First-principles data

Crystal	Space group	Functional	Result
Ba6IrAg2 intermetallic	P2_1/c, monoclinic	r2SCAN	electrons per atom (filled shells, Ba 5p) 6.0; band centre from the Fermi level (filled shells, Ba 5p) -14.36 eV; electrons per atom (filled shells, Ir 5d) 8.9; band centre from the Fermi level (filled shells, Ir 5d) -2.14 eV; electrons per atom (filled shells, Ag 4d) 9.9; band centre from the Fermi level (filled shells, Ag 4d) -4.84 eV
AgBeF3 (silver beryllium fluoride)	C2/c, monoclinic	r2SCAN	electrons per atom (filled shells, Ag 4d) 9.9; band centre from the valence band top (filled shells, Ag 4d) -0.72 eV; electrons per atom (filled shells, F 2p) 5.6; band centre from the valence band top (filled shells, F 2p) -4.15 eV
GdPdRh2Tl3Y2	Amm2, orthorhombic	r2SCAN	electrons per atom (filled shells, Rh 4d) 8.5; band centre from the Fermi level (filled shells, Rh 4d) -2.11 eV; electrons per atom (filled shells, Pd 4d) 9.2; band centre from the Fermi level (filled shells, Pd 4d) -3.16 eV; electrons per atom (filled shells, Tl 6s) 1.3; band centre from the Fermi level (filled shells, Tl 6s) -7.15 eV
C10H5ClF2N2OS	P-1, triclinic	r²SCAN+rVV10	electrons per atom (filled shells, F 2p) 5.2; band centre from the valence band top (filled shells, F 2p) -6.32 eV
Sr2RuIrIn4	Amm2	r2SCAN	electrons per atom (filled shells, In 5p) 2.2; band centre from the Fermi level (filled shells, In 5p) -2.60 eV
BaAu6Al intermetallic	P4/mmm, tetragonal	r2SCAN	electrons per atom (filled shells, Ba 5p) 6.0; band centre from the Fermi level (filled shells, Ba 5p) -13.67 eV; electrons per atom (filled shells, Au 5d) 9.7; band centre from the Fermi level (filled shells, Au 5d) -4.51 eV; electrons per atom (filled shells, Al 3p) 2.5; band centre from the Fermi level (filled shells, Al 3p) -4.29 eV
AlPdPt2Zn2Zr3	Amm2, orthorhombic	r2SCAN	electrons per atom (filled shells, Zr 4d) 3.1; band centre from the Fermi level (filled shells, Zr 4d) -2.57 eV; electrons per atom (filled shells, Pd 4d) 9.4; band centre from the Fermi level (filled shells, Pd 4d) -3.77 eV; electrons per atom (filled shells, Pt 5d) 8.9; band centre from the Fermi level (filled shells, Pt 5d) -4.19 eV
Mn3Fe intermetallic	Cmcm, orthorhombic	r2SCAN	electrons per atom (filled shells, Mn 3d) 5.7; band centre from the Fermi level (filled shells, Mn 3d) -2.87 eV; electrons per atom (filled shells, Fe 3d) 6.9; band centre from the Fermi level (filled shells, Fe 3d) -1.94 eV
Ti2RhPtAl2 intermetallic	P-6m2, hexagonal	r2SCAN	electrons per atom (filled shells, Al 3p) 2.4; band centre from the Fermi level (filled shells, Al 3p) -3.48 eV
C11H15N3O6	P-1, triclinic	r²SCAN+rVV10	electrons per atom (filled shells, N 2p) 2.9; band centre from the valence band top (filled shells, N 2p) -5.41 eV
V3Cr2Ga	P4/mmm	r2SCAN	electrons per atom (filled shells, Ga 4p) 2.6; band centre from the Fermi level (filled shells, Ga 4p) -3.21 eV
C10H12Br2CuN4O2	P-1	r²SCAN+rVV10	electrons per atom (filled shells, N 2p) 3.3; band centre from the valence band top (filled shells, N 2p) -4.85 eV; electrons per atom (filled shells, H 1s) 0.7; band centre from the valence band top (filled shells, H 1s) -6.11 eV; electrons per atom (filled shells, Br 4p) 5.6; band centre from the valence band top (filled shells, Br 4p) -1.54 eV